Task: estimate the r2SCAN on HSE06 geometries result for Hf on Al's site next to Sc on Al's site in wurtzite AlN in P63mc (charge 0, spin 1/2, about C1 symmetry, nucleus: Al with 4 N at 1.88 to 1.89 Å, 5.4 Å from the atom with the most spin) (remark: the isotropic part lacks core polarization).
Answer: isotropic ²⁷Al hyperfine coupling a 20.3 MHz and axial ²⁷Al hyperfine coupling b (A∥ = a + 2b) 0.90 MHz

Q: What does rev-vdW-DF2 give for the band of the symmetric C-H stretch of CH3 bonded to Si (3 modes per cell) at the reacting site before the step O-SiMe3* + WF6 → O-WF5* + SiMe3F (earlier: SiMe3(NMe2) binds at O-H and loses NMe2 as HNMe2) on alpha-cristobalite SiO<sub>2</sub> (101) surface carrying 4.9 × 10¹⁴ single silanols/cm² (1.6 nm² cell)?
A: The mean length of the stretching bonds is 1.103 Å.